| compound | case | method | calculated band gap [eV] |
|---|---|---|---|
| GeTe | sheet | PBEsol | 0.63 |